compound & symmetry & system & theory & remark & result \\
\hline
Zr4NbC2N3 & R3m & - & LDA & - & density of states within about 0.4 eV of the Fermi energy 0.276 states/eV per atom \\
TiTaMo2 & P4/mmm & Nb at the Ta position (Nb_Ta), 1/8 substitution & r²SCAN+SOC & - & density of states within about 0.4 eV of the Fermi energy 1.169 states/eV per atom \\
Ti3Ga2O & P4132 & - & HSE06 & - & density of states within about 0.4 eV of the Fermi energy 0.254 states/eV per atom \\
AuGeP2 & I-42d & neutral P vacancy (V_P), supercell of 32 atoms & HSE06 & - & density of states within about 0.4 eV of the Fermi energy 0.346 states/eV per atom \\
Ta2W2MoN5 & P-6m2 & neutral N vacancy (V_N) (next to 3 Mo and 3 W), supercell of 40 atoms & LDA & - & density of states within about 0.4 eV of the Fermi energy 0.330 states/eV per atom \\
NbRu2Al & Fm-3m & Au at the Nb position (Au_Nb), 1/8 substitution & WC & - & density of states within about 0.4 eV of the Fermi energy 0.294 states/eV per atom \\
La3Pd4Zn4 & C2/m & Li at the Pd position (Li_Pd) (next to 3 La and 6 Zn), 1/12 substitution & BLYP & - & density of states within about 0.4 eV of the Fermi energy 0.577 states/eV per atom \\
AgSn5 & Fmmm & neutral antisite Sn on the Ag sublattice (Sn_Ag), supercell of 24 atoms & PBEsol & - & density of states within about 0.4 eV of the Fermi energy 0.469 states/eV per atom \\
CaAg2Si2 & I4/mmm & - & TASK & - & density of states within about 0.4 eV of the Fermi energy 0.258 states/eV per atom \\
PdCuSn4 & Fmmm & - & BLYP & - & density of states within about 0.4 eV of the Fermi energy 0.416 states/eV per atom \\
PdGaAl & I4mm & Sn at the Ga position (Sn_Ga), 1/9 substitution & r2SCAN & - & density of states within about 0.4 eV of the Fermi energy 0.224 states/eV per atom \\
lanthanum aluminum germanide & P63/mmc & Hf at the La position (Hf_La) (site 1 of 2), 1/12 substitution & optB88-vdW & - & density of states within about 0.4 eV of the Fermi energy 0.346 states/eV per atom \\
Sc3MnAl3Si2 & P31m & - & r2SCAN & not the ground state & density of states within about 0.4 eV of the Fermi energy 0.475 states/eV per atom; electron spin polarization in an energy window around EF -34.49 %; largest on-site spin moment 2.661 Bohr magnetons \\
Zr2TaNb3N6 & Pm & P substituting for N (next to 3 Nb and 3 Zr), 1 in 12 & SG4 & - & density of states within about 0.4 eV of the Fermi energy 0.346 states/eV per atom \\
PdAu5In2 & Pbam & Zn at the In position (Zn_In), Zn doping level: 25% & PBEsol & - & density of states within about 0.4 eV of the Fermi energy 0.357 states/eV per atom \\
SrCaNb2O6 & I-42m & Bi substituting for Ca, 1 in 4 & HSE06 & - & density of states within about 0.4 eV of the Fermi energy 0.244 states/eV per atom \\